DFT results

monoclinic Sb1 Sc1 Se3 (Cm, monoclinic); r2SCAN+D3(BJ); bulk modulus B: 38 GPa
Ni5SiSe2 (I4/mmm); rVV10; bulk modulus B: 62 GPa
orthorhombic Hf1 Rh1 Zn2 (Cmm2, orthorhombic); PET-MAD-S 1.6 (machine-learned potential) (remark: doubtful: it relaxed to a cell whose proportions differ from the given one's by over 8%); bulk modulus B: 114 GPa
Bi4Te3SeS2 (Cm); PET-MAD-S 1.6+D3(BJ) (machine-learned potential); bulk modulus B: 33 GPa